First-principles data

Q: What does DFT (PBEsol) give for an interstitial N solute at the symmetric Σ5 (210) grain boundary with tilt axis [001] in CsCl-structure NiAl (with 1.36 solute atoms per square nanometre) (remark: not checked against measurements)?
A: The segregation energy from the same sort of site in bulk NiAl (negative if bound) (most stable site) is -1.58 eV.